DFT results

[r²SCAN] In2VZr3C2 [P3m1]: B0 = 122 GPa